Simulation summary

| crystal | case | method | remark | result |
|---|---|---|---|---|
| clean m-HfO2(-111) | Cl atom (in Cl3Hf; bonded to Hf) of the adsorbed product of the step HfCl4 → HfCl3* + Cl*, at a coverage of 0.76/nm² | PBEsol ΔSCF on r2SCAN+rVV10 geometries | its lab check passed, but had no case like this; the product may have lower forms | Cl 2p3/2 binding energy (referenced to the vacuum level of the adsorbate-free surface, calibrated to one measured line) 204.37 eV |
| amorphous Al2O3 with 7.2 OH per nm² | Cl atom (bonded to Al; accepting an H bond from O; one of 2 alike) of intact adsorbed AlMeCl2, coverage 0.90 per nm² | PBEsol ΔSCF on r2SCAN+rVV10 geometries | its lab check passed, but had no case like this; one small patch, and a learned potential made the glass; the surface is metastable, as it has a lower form | Cl 2p3/2 binding energy (referenced to the vacuum level of the adsorbate-free surface, calibrated to one measured line) 204.36 eV |
| pristine ruthenium (0001) substrate | Cl atom (in Cl3W; bonded to W) of reacted WCl5 (split into Cl3W (on Ru) and 2 × Cl (on Ru)), at a coverage of 0.99/nm² | r2SCAN ΔSCF on r2SCAN+rVV10 geometries | its lab check passed, but had no case like this; other products may be lower | binding energy of the Cl 2p3/2 photoemission line (zero at the Fermi level, calibrated using one measured line) 197.79 eV |
| β-Si3N4(0001) with 6.0 NH2 and 6.0 NH per nm² | Cl atom (in Cl2H2NZr; bonded to Zr; accepting an H bond from N; Cl-Zr 2.52 Å) of the adsorbed product of the step N-ZrCl3* + NH3 → N-ZrCl2(NH2)* + HCl (earlier: ZrCl4 binds at N-H and loses Cl as HCl), coverage 0.67 per nm² | r2SCAN ΔSCF on r2SCAN+rVV10 geometries | its lab check passed, but had no case like this; the product may have lower forms | Cl 2p3/2 binding energy (referenced to the vacuum level of the adsorbate-free surface, calibrated to one measured line) 201.90 eV |
| pristine am-InGaZnO4 surface | Cl atom (bonded to Cl, and to O of the surface) of intact adsorbed Cl2, at a coverage of 0.86/nm² | PBEsol ΔSCF on r2SCAN+rVV10 geometries | its lab check passed, but had no case like this; one small patch, and a learned potential made the glass; partly dissociated, with a bond stretched by over 18%; at best metastable, as a reacted form is lower; less sure, as electrons probably drifted into a level that the hole pulls down | Cl 2p3/2 binding energy (referenced to the vacuum level of the adsorbate-free surface, calibrated to one measured line) 206.11 eV |
| Cl-terminated Si(100)-(2×1) (one Cl per dimer atom) | surface Cl atom (bonded to Si, and to Al of the adsorbate; 0.1 Å below the adsorbate-free surface's top heavy atom) beside intact adsorbed AlCl3, at a coverage of 0.85/nm² | r2SCAN ΔSCF on r2SCAN+rVV10 geometries | its lab check passed, but had no case like this | Cl 2p3/2 binding energy (referenced to the vacuum level of the adsorbate-free surface, calibrated to one measured line) 205.15 eV |
| pristine platinum (111) substrate | Cl atom (in Cl3Hf; bonded to Hf; one of 2 alike) of the adsorbed product of the step HfCl4 → HfCl3* + Cl*, at a coverage of 0.94/nm² | PBEsol ΔSCF on r2SCAN+rVV10 geometries | its lab check passed, but had no case like this; the program warned about the relaxation's electronic state; the product may have lower forms | binding energy of the Cl 2p3/2 photoemission line (zero at the Fermi level, calibrated using one measured line) 197.99 eV |
| Mo(110), with half a layer of O in threefold hollows (2×1) | Cl atom (bonded to 3 Mo of the surface) of reacted SiMe3Cl (split into C3H9Si (on O) and Cl (on Mo)), coverage 0.89 per nm² | RPBE ΔSCF on r2SCAN+rVV10 geometries | its lab check passed, but had no case like this; other products may be lower | binding energy of the Cl 2p3/2 photoemission line (zero at the Fermi level, calibrated using one measured line) 199.00 eV |
| pristine aluminum (111) substrate | Cl atom (bonded to Si, and to Al of the surface; one of 2 alike) of intact adsorbed SiH2Cl2, at a coverage of 0.91/nm² | PBEsol ΔSCF on r2SCAN+rVV10 geometries | its lab check passed, but had no case like this; partly dissociated, with a bond stretched by over 18%; at best metastable, as a reacted form is lower | binding energy of the Cl 2p3/2 photoemission line (zero at the Fermi level, calibrated using one measured line) 198.91 eV |
| clean CoSi2(111) surface with Si–Co–Si trilayer termination | Cl atom (in Cl3Ti; bonded to Ti, and to Si of the surface; one of 2 alike) of reacted TiCl4 (split into Cl3Ti (on Co and Si) and Cl (on Co and Si)), at a coverage of 0.91/nm² | r2SCAN ΔSCF on r2SCAN+rVV10 geometries | its lab check passed, but had no case like this; other products may be lower | binding energy of the Cl 2p3/2 photoemission line (zero at the Fermi level, calibrated using one measured line) 198.71 eV |
| pristine copper (111) substrate | Cl atom (bonded to 3 Cu of the surface; one of 2 alike) of reacted InCl3 (split into ClIn (on Cu) and 2 × Cl (on Cu)), at a coverage of 1.14/nm² | RPBE ΔSCF on r2SCAN+rVV10 geometries | its lab check passed, but had no case like this; other products may be lower | binding energy of the Cl 2p3/2 photoemission line (zero at the Fermi level, calibrated using one measured line) 198.33 eV |
| p(2×2) asymmetric-dimer phase of clean Si0.5Ge0.5(100) | Cl atom (in ClMoO2; bonded to Mo) of reacted MoO2Cl2 (split into ClMoO2 (on Ge and Si) and Cl (on Si)), at a coverage of 0.82/nm² | r2SCAN ΔSCF on r2SCAN+rVV10 geometries | its lab check passed, but had no case like this; one random arrangement of the alloy; other products may be lower; less sure, as electrons probably drifted into a level that the hole pulls down | Cl 2p3/2 binding energy (referenced to the vacuum level of the adsorbate-free surface, calibrated to one measured line) 204.00 eV |
| clean RuAl(110) | Cl atom (in ClGa; bonded to Ga) of reacted GaCl3 (split into ClGa (on Ru) and 2 × Cl (on Al and Ru)), at a coverage of 1.00/nm² | r2SCAN ΔSCF on r2SCAN+rVV10 geometries | its lab check passed, but had no case like this; other products may be lower; a charge-transfer final state, so the main line may lie higher | binding energy of the Cl 2p3/2 photoemission line (zero at the Fermi level, calibrated using one measured line) 198.32 eV |
| NH2/H-terminated AlN(10-10) (one NH2 on each top-layer Al, one H on each top-layer N) | Cl atom (no bond to the surface; accepting 5 H bonds from N) of reacted HCl (split into Cl (with no bond to the surface) and H (on N)), at a coverage of 1.08/nm² | r2SCAN ΔSCF on r2SCAN+rVV10 geometries | its lab check passed, but had no case like this; other products may be lower | Cl 2p3/2 binding energy (referenced to the vacuum level of the adsorbate-free surface, calibrated to one measured line) 201.30 eV |
| α-cristobalite SiO2(101) with 4.9 single silanols per nm² | Cl atom (in Cl3H2MoN; bonded to Mo; accepting 2 H bonds from O) of the adsorbed product of the step O-MoCl4* + NH3 → O-MoCl3(NH2)* + HCl (earlier: MoCl5 binds at O-H and loses Cl as HCl), coverage 0.61 per nm² | HSE06 ΔSCF on r2SCAN+rVV10 geometries | its lab check passed, but had no case like this; the product may have lower forms | Cl 2p3/2 binding energy (referenced to the vacuum level of the adsorbate-free surface, calibrated to one measured line) 204.60 eV |
| pristine rhodium (111) substrate | Cl atom (bonded to 3 Rh of the surface; one of 2 alike) of the adsorbed product of the step MoO2Cl* → MoO2* + Cl* (earlier: MoO2Cl2 dissociates at its bond to Cl), at a coverage of 1.01/nm² | RPBE ΔSCF on r2SCAN+rVV10 geometries | its lab check passed, but had no case like this; the product may have lower forms | binding energy of the Cl 2p3/2 photoemission line (zero at the Fermi level, calibrated using one measured line) 198.62 eV |